r2SCAN molecular dynamics gives the recoil ejection of AlF from the surface of pristine Al(110) after an uptake of 2.2 F atoms nm⁻² (AlF group with 7 Al–Al bonds to the solid and its Al at 1.67 Å below the outermost atom, launched as a whole with 2.483 eV along the outward normal, 0.90 nm² surface cell, T = 0 K, single trajectory) a net rise of the AlF over the first 16.58 fs of 0.52 angstrom, a net rise of the AlF over the first 35.56 fs of 1.04 angstrom, a net rise of the AlF over the first 58.45 fs of 1.55 angstrom, a net rise of the AlF over the first 84.6 fs of 2.02 angstrom, a net rise of the AlF over the first 120.56 fs of 2.51 angstrom and a net rise of the AlF over the first 166.33 fs of 3.00 angstrom.